Calculated properties

formula & symmetry & case & functional & remark & result \\
\hline
CoZrN$_2$ & R-3m, No. 166 & - & SevenNet-0 (machine-learned potential) & not the ground state; doubtful: it relaxed to a cell whose proportions differ from the given one's by over 8% & mean atomic volume 10.0 Å³/atom \\
indium monoarsenide & C2/m, No. 12 & with the lattice vectors of InSb & DFT-PBE & - & avg. NN distance r$_{NN}$ 3.292 Å; average distance from the As site to its 14 nearest neighbors 3.530 Å \\